Calculated properties

crystal & space group & functional & density of states within about 0.2 eV of the Fermi level [states/eV per atom] \\
\hline
rhombohedral Pb3Te4 & R-3m, rhombohedral & vdW-DF-cx & 0.671 \\